GaIn2N7Sc4 in I4mm (ε_[001] = +0.8%, uniaxial) was studied in PET-OMAD-S (machine-learned potential), where its volume equals 11.4 Å³ per atom.
Nb2Ru in P-3m1 was studied in GGA-PBEsol, where its volume equals 16.0 Å³ per atom.
AlCo3 in P4/mmm was studied in LDA, where its volume equals 10.5 Å³ per atom.
Ba4Co4Ge3Si in I4mm (+0.5% (001) biaxial strain) was studied in r²SCAN, where its volume equals 27.1 Å³ per atom.